First-principles data

| compound | system | method | remark | result |
|---|---|---|---|---|
| interstitial F in amorphous In-Ga-Zn oxide (In:Ga:Zn = 10:1:1) | mean over sites | DD-PBE0 + transition-state theory with r2SCAN prefactors | a learned potential made the glass; not checked against measurements; a lower hop is often missed; one hop doesn't show how mobile it is | log10 of the lowest-barrier hop's rate per second (charge -1, F moves to another place, at 100 °C) -2.7; log10 of the lowest-barrier hop's rate per second (charge -1, F moves to another place, at 250 °C) 1.8; log10 of the lowest-barrier hop's rate per second (charge -1, F moves to another place, at 400 °C) 4.3 |
| an O vacancy in amorphous In-Sn-Zn oxide (In:Sn:Zn = 3:1:2) | mean over sites | DD-PBE0 + transition-state theory with r2SCAN prefactors | a learned potential made the glass; not checked against measurements; only 6 of 24 sites gave a value; in r2SCAN it would probably ionise first at most sites; a larger cell would probably lower r2SCAN's barrier at most sites | log10 of the lowest-barrier hop's rate per second (charge 0, the vacancy moves, at 100 °C) -8.8; log10 of the lowest-barrier hop's rate per second (charge 0, the vacancy moves, at 250 °C) -2.4; log10 of the lowest-barrier hop's rate per second (charge 0, the vacancy moves, at 400 °C) 1.2 |
| interstitial H in amorphous In-Ga oxide (In:Ga = 1:1) | mean over sites | HISS + transition-state theory with r2SCAN prefactors | a learned potential made the glass; not checked against measurements; in r2SCAN it would probably ionise first at some sites | log10 of the lowest-barrier hop's rate per second (charge -1, H moves among the metals, at 100 °C) 0.7 |
| an O vacancy holding one H in amorphous Al-Sn-Zn oxide (Al:Sn:Zn = 1:2:4) | mean over sites | HISS + transition-state theory with r2SCAN prefactors | a learned potential made the glass; not checked against measurements | log10 of the lowest-barrier hop's rate per second (charge +1, from H on metal to a hydroxyl, at 100 °C) -4.8; log10 of the lowest-barrier hop's rate per second (charge +1, from H on metal to a hydroxyl, at 250 °C) 0.5; log10 of the lowest-barrier hop's rate per second (charge +1, from H on metal to a hydroxyl, at 400 °C) 3.4 |